Computed values

Task: estimate the r2SCAN+rVV10 result for an originally bare a-InGaZnO4 slab with 0.9 S atoms/nm² substituted on O sites (surface unit cell of 1.16 nm²) (remark: one patch of a glass that a learned potential made).
Answer: pre-modification mean Bader charge of surface Zn that becomes bonded to 1 added S 1.30 e, Q_Bader (mean, after modification) of surface Zn bonded to 1 added S 1.17 e, average backbond length to O before the modification for surface Zn bound to 1 of the added S (intact backbonds only) 1.970 Å and mean bond distance from surface Zn carrying 1 added S to its back-bonded O neighbors, intact bonds, after modification 1.970 Å

Q: What does scalar-relativistic r2SCAN give for a two-atom system of uncharged Mg and Au in free space (interaction energy as a fraction of the bare internuclear repulsion, lowest state identified) (remark: not checked against measurements)?
A: The screening function at r = 0.6 Å is 0.0343, the screening function at r = 0.7 Å is 0.0237, the screening function at r = 0.8 Å is 0.0167, the screening function at r = 0.9 Å is 0.0119, the screening function at r = 1 Å is 0.00855 and the screening function at r = 1.1 Å is 0.00605.

Task: estimate the r2SCAN on r2SCAN+rVV10 geometries result for a surface Hf atom (bonded to 6 O, and to N of the adsorbate; 1.7 Å below the adsorbate-free surface's top heavy atom; one of 2 alike) beside intact adsorbed Zr(NMe2)4 on hydroxylated monoclinic HfO2(-111), with 2.3 terminal OH and 2.3 bridging OH per nm² (coverage 0.76 per nm²) (remark: at best metastable, as a reacted form is lower).
Answer: Bader effective charge of hafnium in the ground state 2.65 e, final-state Bader charge of Hf, including the core-hole charge 2.77 e and full span of initial-state Hf 4f7/2 XPS shifts within the set of like atoms (highest − lowest) 0.21 eV

Q: What does RPBE//rev-vdW-DF2 give for the reaction MoCp(CO)2(NO)* + H* → Mo(CO)2(NO)* + CpH* on Mo(321) (remark: this method puts whole depositions too far uphill)?
A: The reaction energy relative to isolated adsorbed species, without coadsorbate interactions is 0.28 eV.